formula & system & functional & remark & result \\
\hline
a free-standing (110) film of 8 cation layers cut from polar orthorhombic (Pca21) ZrO2 & polar axis c, with 1 × (O added as a peroxide) on each face per 37 Å² cell & LDA on r2SCAN+rVV10 geometries & not checked against measurements & surface energy σ (mean of both faces, relative to the crystal and free O2 at 0 K) 1.53 J/m²; relative energy ΔE taking the bulk m-phase (P21/c) and isolated O$_2$ at 0 K as zero 482.9 meV per cation; relative energy of the parent bulk polymorph, referenced to bulk monoclinic P21/c 40.1 meV per cation; energy change on O$_2$ uptake by the bare film to form peroxide, per oxygen atom added (negative if favored) -0.453 eV; magnitude of the vacuum-level offset between the two faces 0.01 eV \\
antipolar Pbca HfO$_2$ (100) slab in vacuum (6 cation layers) & +3% biaxially strained bare slab, indexed to a 10.0 × 5.2 × 5.0 Å cell & HSE06 on r2SCAN+rVV10 geometries & not checked against measurements; it may have no barrier to the lower form; only metastable & surface energy σ (mean of both faces, relative to the equally strained crystal) 1.75 J/m²; formation energy from unstrained monoclinic (P21/c) bulk 645.8 meV per cation; magnitude of the vacuum-level offset between the two faces 0.00 eV \\
antipolar Pbca Hf$_{0.5}$Zr$_{0.5}$O$_2$ (010) slab in vacuum (6 cation layers) & orientation given in the axes of a 10.0 × 5.2 × 5.1 Å cell, Hf planes alternating with Zr planes, 5 H$_2$O per surface, in-plane cell area 51 Å² & r2SCAN on r2SCAN+rVV10 geometries & the same calculation in r2SCAN+rVV10 missed its lab check & surface energy σ (mean of both faces, relative to the crystal and free H2O at 0 K) -0.29 J/m²; total-energy change on adsorption per H$_2$O added to the pristine slab (negative if stabilizing) -1.338 eV \\